According to DD-r²SCAN, the (Y_Zr + V_O) complex in HZO in Pc (O site, 1 Hf + 2 Zr neighbours at a mean 2.11 Å, net moment 0 μB at charge -1 and 1 μB at charge -2, metastable form at charge -1) (remark: one charge is never the lowest (negative U); the pair isn't bound at some charges) has a ΔQ (-1/-2) of 2.33 amu^½ Å and a largest atomic displacement between the -1 and -2 charge states of 0.13 Å.
According to r²SCAN+rVV10, the reaction SiH3* → SiH2* + H* (further dissociation; following SiH3(NiPr2) → SiH3* + NiPr2*; the grafted Si is bonded to one Ge of the surface) on bare Ge(100), with buckled dimers (p(2×2)) (slab model with a 1.28 nm² lateral cell) (remark: not checked against measurements; a state may be no true minimum) has an energy of the products relative to the reactants of 0.26 eV.
According to harmonic transition-state theory on optB88-vdW//rev-vdW-DF2, the reaction NiCp2* → Ni(Cp)* + (Cp)* on Ni/Si-terminated NiSi(111) precovered with 1.3 (Cp) per nm² (slab area 1.54 × 10⁻¹⁴ cm² per cell) (remark: the same calculation in rev-vdW-DF2 missed its lab check on clean surfaces' barriers; any barrier to entering the layer is left out; the saddle is mainly another motion than the bond's breaking; may be too fast, as any rise to the separated fragments isn't counted) has a common logarithm of the reaction probability per surface collision from the gas phase at 300 °C, layer blocking not included of 0.0.
At the LAK on r²SCAN geometries level, a Zn atom (bonded to 5 O; 3.35 Å from the defect) at interstitial H (charge +1; as a hydroxyl; nearest metals Zn at 2.5 Å, Zn at 2.6 Å, Zn at 2.6 Å, Zn at 2.7 Å and Zn at 2.9 Å) in a-In-Zn-O (cation ratio In:Zn = 1:2) (remark: such values missed their lab check; a learned potential made the glass) shows a QCC C_Q for Zn-67 of -8.4 MHz.